First-principles data

formula  case  method  remark  result
reactant complex (RC) for the abstraction SnCl2(g) + H(g) → SnCl(g) + HCl(g)  spin doublet  ωB97X-D3(BJ)  -  entropy at 298 K and 1 bar relative to the separated reactants -97.7 J/(mol K); Sn-H distance (additional bond between the two reactants) 1.73 Å; Sn-H Mayer bond order (additional bond between the two reactants) 0.89; total Hirshfeld charge on the first reactant's atoms 0.05 e; net spin population on the first reactant's atoms 0.86
reaction Co(cyclo[C(CHCH3)CHCHCHCH])(EtCp)* → Co(EtCp)* + cyclo[C(CHCH3)CHCHCHCH]* on Si-terminated CoSi2(111)  -  optB88-vdW//rev-vdW-DF2  this method puts whole depositions too far uphill  reaction energy (each species adsorbed separately) -1.27 eV
amorphous SiO2 with 4.1 OH/nm²  reaction Ru(C6H6)(chd) → Ru(C6H6)* + chd (Ru(C6H6)(chd) = (benzene)(1,3-cyclohexadiene)ruthenium) at a full inhibitor layer of bis(dimethylamino)dimethylsilane (bound by SiMe2(NMe2)2 + H* → SiC4H12N* + C2H7N; 2.1 per nm²), less one molecule per cell,, surface cell area 1.45 nm², p = 10 Pa  transition-state theory on HSE06-D3(BJ)//r2SCAN+rVV10  not checked against measurements; from a constrained structure, not a true saddle; one patch of a glass that a learned potential made; other bonds change too; the constraint may raise the top; the reference layer relaxed to a lower form; the slab has a lower form; the true top may be higher; with estimated vibrations  log10 of the net rate per site in s⁻¹, ignoring competing reactions (150 °C) -34.5; log10 of the net rate per site in s⁻¹, ignoring competing reactions (250 °C) -28.2; log10 of the net rate per site in s⁻¹, ignoring competing reactions (350 °C) -23.8
free-standing wurtzite (P6_3mc) GaN(10-10) slab with 6 cation layers  2×1 supercell, 1 H2O adsorbed on each surface per 33 Å² cell  r2SCAN+rVV10  not checked against measurements  surface stress along the cell's 6.37 Å edge (positive if tensile) 2.90 N/m; surface stress perpendicular to the cell's 6.37 Å edge (positive if tensile) 0.72 N/m; magnitude of the shear surface stress along the cell's 6.37 Å edge 0.00 N/m